{"formula": "RbBC", "sg": "P63/mmc", "xc": "DFT-LDA", "remark": "doubtful: it includes the strain energy of another functional's geometry", "formation energy [eV/atom]": 0.33}
{"formula": "AuAlS2", "sg": "Pccm", "xc": "optB88-vdW", "formation energy [eV/atom]": -0.88}